Simulation summary

Formula  Method  Remark  Result
In$_{0.8125}$Ga$_{0.1875}$As$_{0.75}$P$_{0.25}$/In$_{0.6875}$Ga$_{0.3125}$As$_{0.5}$P$_{0.5}$ interface grown on InP(001)  HSE06 with spin–orbit coupling  -  conduction band offset (In$_{0.6875}$Ga$_{0.3125}$As$_{0.5}$P$_{0.5}$ relative to In$_{0.8125}$Ga$_{0.1875}$As$_{0.75}$P$_{0.25}$) 0.153 eV; valence band offset (In$_{0.8125}$Ga$_{0.1875}$As$_{0.75}$P$_{0.25}$ relative to In$_{0.6875}$Ga$_{0.3125}$As$_{0.5}$P$_{0.5}$) 0.125 eV; calculated E$_{g}$(In$_{0.8125}$Ga$_{0.1875}$As$_{0.75}$P$_{0.25}$) 0.668 eV; calculated E$_{g}$(In$_{0.6875}$Ga$_{0.3125}$As$_{0.5}$P$_{0.5}$) 0.945 eV
Hf(0001) [P6$_{3}$/mmc]/SrWO$_{4}$(001) [I4$_{1}$/a] interface, fit 2  r²SCAN+rVV10  -  shortest interatomic distance across the interface 2.04 angstrom; interface dipole 1.52 eV
GdTaO$_{4}$(010) [P2/c]/InSe(0001) [P-6m2] interface  r²SCAN+rVV10  -  ideal work of separation 0.320 J/m2; shortest interatomic distance across the interface 3.01 angstrom; interface dipole 0.311 eV
SnO/PtO$_{2}$ heterobilayer  HSE06 with r²SCAN's spin-orbit shift  -  calculated E$_{g}$(PtO$_{2}$) 3.43 eV; calculated E$_{g}$(SnO) 3.96 eV
CuAl$_{2}$(211) [I4/mcm]/TbHg(100) [Pm-3m] interface  r²SCAN+rVV10  -  ideal work of separation 2.80 J/m2; shortest interatomic distance across the interface 2.78 angstrom; contact potential across the interface 0.879 eV
ErMg(110) [Pm-3m]/Ca$_{2}$Ge(011) [Pnma]  r²SCAN+rVV10 with HSE06 band edges  this method failed a lab check: a barrier's change between two metals on one substrate; 4f levels left out  n-type SBH 0.395 eV; p-type SBH 0.299 eV
InGaZnO$_{4}$(11-20) [R3m]/Pb$_{2}$ZrTiO$_{6}$(110) [I4mm] [perovskite (100)] interface  r²SCAN+rVV10  -  ideal work of separation 1.99 J/m2; shortest interatomic distance across the interface 1.98 angstrom; interface dipole 0.525 eV
1L HfS$_{2}$ in contact with Sc(0001)  r²SCAN+rVV10 with HSE06 band edges  the sheet didn't stay whole; this method failed a lab check: a barrier's change between two contacts, against spectra  n-type SBH 0.369 eV; p-type SBH 1.68 eV
BN/WSi$_{2}$N$_{4}$ heterobilayer  r²SCAN+rVV10  -  interfacial binding energy (E$_{b}$) 19.4 meV/Å^2; vertical distance between the layers 3.31 angstrom; interface dipole -0.0372 eV
NbN(10-10) [P-6m2]/CaMg$_{2}$As$_{2}$(10-11) [P-3m1] interface, fit 2  r²SCAN+rVV10  -  shortest interatomic distance across the interface 1.97 angstrom; interface dipole 1.45 eV
Im-3m Ta(100) on R-3m AgScO2(01-12)  r²SCAN+rVV10 with HSE06 band edges  this method failed a lab check: a barrier's change between two metals on one substrate  n-type SBH 0.302 eV; p-type SBH 3.22 eV
1L SnS$_{2}$ in contact with Mg(0001)  r²SCAN+rVV10 with HSE06 band edges  the sheet didn't stay whole; this method failed a lab check: a barrier's change between two contacts, against spectra  n-type SBH -0.516 eV; p-type SBH 2.98 eV
Fm-3m TiN(100) on P-3m1 La2O2Se(0001)  r²SCAN+rVV10  -  shortest interatomic distance across the interface 1.99 angstrom; interface dipole 0.590 eV
InGaO$_{3}$(0001) [P6$_{3}$/mmc]/Sr$_{2}$PdO$_{3}$(101) [Immm] interface  r²SCAN+rVV10  -  ideal work of separation 0.982 J/m2; shortest interatomic distance across the interface 1.87 angstrom; interface dipole 2.61 eV
KMgF$_{3}$(100) [Pm-3m] deposited on Y$_{2}$Si$_{2}$O$_{7}$(110) [C2/m]  r²SCAN+rVV10 with HSE06 band edges  -  valence band offset (KMgF$_{3}$ relative to Y$_{2}$Si$_{2}$O$_{7}$) -2.21 eV; conduction band offset (KMgF$_{3}$ relative to Y$_{2}$Si$_{2}$O$_{7}$) 0.972 eV
I41/a HfGeO4(001) on I-42m Ag2BaGeS4(001)  r²SCAN+rVV10 with HSE06 band edges  -  valence band offset (HfGeO$_{4}$ relative to Ag$_{2}$BaGeS$_{4}$) -3.34 eV; conduction band offset (HfGeO$_{4}$ relative to Ag$_{2}$BaGeS$_{4}$) 1.28 eV
Xe(111) [Fm-3m]/CaCrO$_{4}$(100) [I4$_{1}$/amd] interface  r²SCAN+rVV10  -  ideal work of separation 0.190 J/m2; shortest interatomic distance across the interface 3.42 angstrom; interface dipole -0.146 eV
ScAl$_{3}$N$_{4}$(010) [Cm] [wurtzite (11-20)]/InGaO$_{3}$(0001) [P6$_{3}$/mmc] interface  r²SCAN+rVV10  -  ideal work of separation 2.63 J/m2; shortest interatomic distance across the interface 1.72 angstrom; interface dipole -0.150 eV
β-gallia-type Al$_{2}$O$_{3}$(100)–TiAl(101) interface  r²SCAN+rVV10  -  interface distance d$_{int}$ 2.33 angstrom
AlInP$_{2}$(100) [P-4m2] [zincblende (110)]/AlGa$_{3}$N$_{4}$(010) [Cm] [wurtzite (11-20)] interface  r²SCAN+rVV10  -  ideal work of separation 1.58 J/m2; shortest interatomic distance across the interface 1.80 angstrom; interface dipole 0.624 eV
GaP/GaAs0.5P0.5 on GaP(001)  HSE06 with spin–orbit coupling  -  conduction band offset (GaAs$_{0.5}$P$_{0.5}$ relative to GaP) -0.0109 eV; valence band offset (GaP relative to GaAs$_{0.5}$P$_{0.5}$) -0.392 eV; calculated E$_{g}$(GaP) 2.22 eV; calculated E$_{g}$(GaAs$_{0.5}$P$_{0.5}$) 1.82 eV
MgI$_{2}$/GeS heterobilayer  r²SCAN+rVV10 with HSE06 band edges  this method failed a lab check: barrier for holes  valence band offset (GeS relative to MgI$_{2}$) 1.31 eV
LaCu$_{2}$(10-11) [P6/mmm]/ZnV$_{2}$O$_{6}$(10-1) [C2/m]  r²SCAN+rVV10 with HSE06 band edges  this method failed a lab check: a barrier's change between two metals on one substrate  n-type SBH 0.429 eV; p-type SBH 3.15 eV
P-6m2 TaN(11-20) on R-3 NiTiO3(0001)  r²SCAN+rVV10  this method failed a lab check: work of separation  ideal work of separation 2.84 J/m2